| Compound | Symmetry | Case | Method | Remark | EA [eV] | experimental value |
|---|---|---|---|---|---|---|
| ordered W0.5Mo0.5O2 | Cm, monoclinic | ultrathin sheet, 3 monolayers | DFT (PBE) | - | 5.5 | - |
| ZrSiC2 (11-20) surface | R3m, rhombohedral | film thickness 8.2 Å | HSE06 hybrid DFT | - | 2.6 | - |
| AlB2N3 (010) surface | Cc, monoclinic | film thickness 4.0 Å | DFT (PBEsol) | - | 3.4 | - |
| LiAgCl2 (110) surface | P4/mmm, tetragonal | film thickness 10.7 Å | HSE06@PBE | - | 3.2 | - |
| ZrSSe | - | ultrathin sheet | HSE06 hybrid DFT | doubtful | 4.9 | - |
| 3R-MoS2 | R3m, rhombohedral | ultrathin sheet, 2 monolayers | RPBE | doubtful | 4.1 | MoS2 (P63/mmc): electron affinity 4 eV |
| H4NBr (110) surface | P-43m, cubic | film thickness 14.0 Å | TPSS | - | 1.5 | - |
| In2GaAlN4 (11-20) surface | R3m, rhombohedral | film thickness 8.3 Å | DFT (PBEsol) | - | 4.6 | - |
| ordered WSe1.5S0.5 | Cm, monoclinic | ultrathin sheet, 2 monolayers | HSE06@PBE | doubtful | 3.8 | - |
| HfSSe | P21/m, monoclinic | ultrathin sheet, layer count 1 | PW91 | - | 5.2 | - |
| MgZn3O4 | R-3m | (11-20) surface, 7.6 Å film | HSE03 | doubtful: the step to a band edge, which was taken from another method's bands, may not hold here | 4.1 | - |
| ordered Mo0.25W0.75S2 | - | ultrathin sheet | DFT-LDA | - | 4.1 | - |